Compound	Space group	System	Functional	Remark	Result
Cl6 Er1 Na1 Pb1	P-31c	-	hybrid DFT (HSE06)	4f levels left out	calculated E_g (with SOC) 4.17 eV; calculated lowest direct bandgap including spin-orbit interaction 4.24 eV
Au1 F6 In1	P41212	-	DFT (r2SCAN)	-	EFG V_zz (Au) -22.0 ×10²¹ V/m²; η_Q(Au) 0.26; magnitude of the Au quadrupole coupling constant 292 MHz; highest nuclear quadrupole resonance frequency of gold 147 MHz
Ge1 Se1 Y1	P4/nmm	-	DFT (r2SCAN)	-	daylight transmission at 10 nm thickness 50 %
Au1 Ba1 In1 Pt1	R3m	-	DFT (r2SCAN)	-	EFG V_zz (Au) 26.5 ×10²¹ V/m²; η_Q(Au) 0.00; magnitude of the Au quadrupole coupling constant 351 MHz; highest nuclear quadrupole resonance frequency of gold 176 MHz
Au1 Te2 Zn1	I-42d	-	r²SCAN+rVV10	-	magnitude of the Au quadrupole coupling constant 28.4 MHz; highest nuclear quadrupole resonance frequency of gold 14.2 MHz
Ba5Ge2As	I4/mcm	-	DFT (r2SCAN)	-	E_f -0.8 eV atom⁻¹
Ca2AuGa5	Cmcm	197Au Mössbauer spectrum	DFT (r2SCAN)	-	QS(Au) 3.45 mm/s; EFG V_zz (Au) 32.5 ×10²¹ V/m²; η_Q(Au) 0.08
O3 Sr1 Zn2	Immm	-	GW (G0W0 from r²SCAN)	-	calculated direct gap E_g^dir 4.25 eV; calculated E_g (with SOC) 3.64 eV; calculated lowest direct bandgap including spin-orbit interaction 4.24 eV